Calculations on calcium mercury fluoride (CaHgF₄) (P4/mmm) with TPSSh (remark: doubtful: it includes the strain energy of another functional's geometry) yield an energy of mixing from CaF2 and HgF2 in the Fm-3m structure of -0.825 meV/atom.